Task: estimate the RPBE on PBEsol geometries result for magnesium replacing copper at the 60-degree (1/2)⟨110⟩ dislocation in copper (Fm-3m) (slip vector 1/2⟨110⟩ on (111), line sense along ⟨110⟩, one defect per 7.6 Å of dislocation length) (remark: the same calculation in r2SCAN missed its lab check).
Answer: defect–dislocation binding energy, positive for attraction 0.26 eV

Q: What does GGA-PBEsol give for interstitial F at the 1/2⟨110⟩ 60° dislocation in Ir (Fm-3m) (Burgers vector 1/2⟨110⟩, line along ⟨110⟩, glide plane (111), one defect per 8.1 Å of line) (remark: the same calculation in r2SCAN missed its lab check in other metals)?
A: The defect–dislocation binding energy, positive for attraction is 3.61 eV.

Task: estimate the r²SCAN result for chromium on the gallium sublattice at the Ga-core 90° Shockley partial dislocation in gallium(III) arsenide (F-43m) (Burgers vector 1/6⟨112⟩, line along ⟨110⟩, glide plane (111), core structure: glide set, with the double-period reconstruction, one defect per 16.0 Å of line) (remark: this method missed its lab check in Si).
Answer: defect–dislocation interaction energy at defect charge q = 0, with attraction counted as positive 0.53 eV

Q: What does HSE06 on r2SCAN geometries give for aluminum replacing silicon at the Frank partial dislocation bordering an inserted extra plane in silicon (Fd-3m) (Burgers vector 1/3⟨111⟩, line along ⟨110⟩, fault plane (111), core structure: 5/7 ring, with every atom fourfold, one defect per 15.4 Å of line) (remark: the same calculation in r2SCAN missed its lab check)?
A: The binding energy to the dislocation (positive = attractive) at a Fermi level 0.19 eV above the VBM is 1.18 eV and the binding energy to the dislocation (positive = attractive) at a Fermi level 0.8 eV above the VBM is 0.69 eV.

Q: What does r²SCAN give for the gallium vacancy at the mixed (a+c) threading dislocation in gallium(III) nitride (P6_3mc) (b = 1/3⟨11-23⟩, line direction [0001], slip plane (1-100), lowest-energy core found, one defect every 10.4 Å along the line) (remark: this method missed its lab check in Si; the core shifts or is rebuilt, so it depends on the defects' spacing; may not be converged with the cell's size; a neighbour fills the vacancy at the core or in the bulk)?
A: The segregation energy from the bulk (charge state -1) to the dislocation core (charge state +1), Fermi level at mid-gap, sign chosen so that positive means attraction is 5.09 eV, the defect–dislocation interaction energy at defect charge q = +1, with attraction counted as positive is 6.40 eV, the defect–dislocation interaction energy at defect charge q = 0, with attraction counted as positive is 5.16 eV, the defect–dislocation interaction energy at defect charge q = -1, with attraction counted as positive is 5.11 eV, the defect–dislocation interaction energy at defect charge q = -2, with attraction counted as positive is 4.16 eV and the defect–dislocation interaction energy at defect charge q = -3, with attraction counted as positive is 3.68 eV.

Task: estimate the dielectric-dependent r2SCAN hybrid on r2SCAN geometries result for Zn_Ge at the 30° Shockley partial in germanium (Fd-3m) (Burgers vector 1/6⟨112⟩, line along ⟨110⟩, glide plane (111), core structure: glide set, with its core atoms paired along the line, one defect per 16.1 Å of line) (remark: the same calculation in r2SCAN missed its lab check in Si; an electronic state is unsure).
Answer: defect–dislocation interaction energy at defect charge q = -2, with attraction counted as positive 0.37 eV

Task: estimate the r2SCAN on PBEsol geometries result for Mn on Mo's site at the ⟨100⟩ edge dislocation in Mo (Im-3m) (Burgers vector ⟨100⟩, line along ⟨011⟩, glide plane (011), one defect per 8.9 Å of line) (remark: this method missed its lab check in other metals).
Answer: defect–dislocation binding energy, positive for attraction 0.97 eV

Task: estimate the HSE06 on r2SCAN geometries result for Be on Ga's site at the perfect screw dislocation in GaP (F-43m) (Burgers vector 1/2⟨110⟩, line along ⟨110⟩, core structure: glide set, reconstructed with a double period, one defect per 15.4 Å of line) (remark: the same calculation in r2SCAN missed its lab check in Si).
Answer: binding energy to the dislocation (positive = attractive) at a Fermi level 0.4 eV above the VBM 1.13 eV and binding energy to the dislocation (positive = attractive) at a Fermi level 1.74 eV above the VBM 0.10 eV

Q: What does r2SCAN on PBEsol geometries give for Pd substituting for Ru at an ⟨a⟩-type edge dislocation on the prismatic plane in ruthenium metal (P6_3/mmc) (1/3⟨11-20⟩(1-100) slip system, line direction ξ = [0001], 1 defect per 8.5 Å of line length) (remark: this method missed its lab check in other metals)?
A: The defect–dislocation binding energy, positive for attraction is 0.90 eV.

Q: What does r²SCAN give for N substituting for C at the Si-core basal-plane 30° Shockley partial in silicon carbide (P6_3mc) (4H polytype, Burgers vector 1/3⟨1-100⟩, line along ⟨11-20⟩, glide plane (0001), core structure: glide set, with its core atoms paired along the line, one defect per 12.3 Å of line) (remark: this method missed its lab check in Si)?
A: The defect–dislocation interaction energy at defect charge q = +1, with attraction counted as positive is 0.25 eV.

Task: estimate the GGA-PBEsol result for rhodium interstitial at an edge dislocation with Burgers vector b = 1/2⟨110⟩ in rhodium metal (Fm-3m) (slip vector 1/2⟨110⟩ on (111), line sense along ⟨112⟩, one defect per 9.3 Å of dislocation length) (remark: the same calculation in r2SCAN missed its lab check in other metals; may not be converged with the cell's size).
Answer: defect–dislocation binding energy, positive for attraction 4.39 eV

Q: What does r²SCAN give for germanium on the phosphorus sublattice at the P-core 30° Shockley partial dislocation in indium(III) phosphide (F-43m) (Burgers vector 1/6⟨112⟩, line along ⟨110⟩, glide plane (111), core structure: glide set, with its core atoms paired along the line, one defect per 16.7 Å of line) (remark: this method missed its lab check in Si; includes the potential of a charged line, which depends on the cell)?
A: The binding energy to the dislocation (positive = attractive) at a Fermi level 0.49 eV above the VBM is 0.63 eV and the binding energy to the dislocation (positive = attractive) at a Fermi level 0.99 eV above the VBM is 0.63 eV.

Q: What does RPBE on PBEsol geometries give for boron interstitial at an edge dislocation with Burgers vector b = 1/2⟨110⟩ in aluminum (Fm-3m) (slip vector 1/2⟨110⟩ on (111), line sense along ⟨112⟩, one defect per 9.8 Å of dislocation length) (remark: the same calculation in r2SCAN missed its lab check)?
A: The defect–dislocation binding energy, positive for attraction is 0.48 eV.

Q: What does RPBE on PBEsol geometries give for Rh solute substituting for Ta at the edge dislocation with Burgers vector 1/2⟨111⟩ in tantalum metal (Im-3m) (slip vector 1/2⟨111⟩ on (110), line sense along ⟨112⟩, one defect per 8.0 Å of dislocation length) (remark: the same calculation in r2SCAN missed its lab check)?
A: The defect–dislocation binding energy, positive for attraction is 0.33 eV.

Q: What does HSE06 on r2SCAN geometries give for Mg replacing Al at an edge-type threading dislocation with an a-type Burgers vector in aluminum nitride (P6_3mc) (Burgers vector 1/3⟨11-20⟩, line along [0001], glide plane (1-100), core structure: 4 ring, one defect per 10.0 Å of line) (remark: the same calculation in r2SCAN missed its lab check in Si; the clean core has a lower form, which was corrected for)?
A: The binding energy to the dislocation (positive = attractive) at a Fermi level 0.5 eV above the VBM is 2.22 eV and the binding energy to the dislocation (positive = attractive) at a Fermi level 3.72 eV above the VBM is 1.57 eV.

Q: What does r2SCAN on RPBE geometries give for Al solute substituting for Ni at the edge dislocation with Burgers vector 1/2⟨110⟩ in nickel (Fm-3m) (slip vector 1/2⟨110⟩ on (111), line sense along ⟨112⟩, one defect per 8.7 Å of dislocation length) (remark: this method missed its lab check)?
A: The defect–dislocation binding energy, positive for attraction is 0.24 eV.